r²SCAN+rVV10 predicts that the (102) face of HfCuSi2 (space group P4/nmm, tetragonal) has an E_surf of 2.0 J/m2. the study of adsorption in HSE06 (starting from r²SCAN's structures) gives the (001) face of tetragonal Cu2CdGeSe4 (slab: large) a H adsorption energy (HSE06) of 1.203 eV. r²SCAN+rVV10 gives the (103) face of ordered Mg0.5Zn0.5SiP2 (space group I-4, tetragonal) (remark: may be polar) an E_surf of 1.2 J/m2. DFT-r2SCAN gives a neutral Zn vacancy in MgAuZn2 (space group I4/mmm) a ΔM_tot per vacancy of 0.00 μ_B. r²SCAN+U+rVV10 predicts that the (110) surface of La4PtO8 (space group Cmmm) (remark: perhaps lowered by a distortion) has an E_surf of 0.9 J/m2. r²SCAN+rVV10 gives RuSi2 (space group Cmce) a magnetic moment per atom of 0.0 Bohr magnetons per atom. DFT-PBEsol predicts that the (100) face of ThGe (space group Fm-3m, cubic) has an electron work function of 4.0 eV. DFT-r2SCAN gives the (11-22) surface of Zr5Sb3S (space group P63/mcm) an electron work function of 3.8 eV. DFT-r2SCAN predicts that V5Ge (space group P-3c1) has a density of 6.82 g/cm^3, a signed distance to the hull of all other phases (positive above) of -13 meV atom⁻¹, a cohesive energy of 4.82 eV/atom and a N(EF) of 1.30 per eV per atom. r²SCAN+rVV10 gives the (21-30) face of K2PtC2 (space group P-3m1, trigonal) an E_surf of 0.5 J/m2. the study of doping limits (r²SCAN+rVV10, against HSE06's band edges) gives Bi2SeS2 (space group R-3m, rhombohedral) an n-type doping limit below the CBM of -0.18 eV and a p-type Fermi level limit above Ev of 0.37 eV. DFT-r2SCAN predicts that Pd8Ga2P (space group C2/m, monoclinic) has a magnetic moment per atom of 0.0 Bohr magnetons per atom.